We ran r2SCAN on O on C's site near the interface of nitrided SiO2 on the polar faces of 4H-SiC (0.9 Å inside 4H-SiC at interface 1 with nitrided SiO₂ (Si face, (0001))) (remark: one site in one model; shallow levels aren't counted) and found that its thermodynamically stable charge state with EF at the 4H-SiC valence band maximum is 2 e and its thermodynamically stable charge state with the Fermi level at the 4H-SiC CBM is 0.00 e.